DFT results

[PET-OMAD-S (machine-learned potential)] ZrOsIrAl intermetallic (space group F4̄3m, no. 216): minimum optical phonon frequency ω_min at the Γ point (imaginary modes negative) = 167.9 1/cm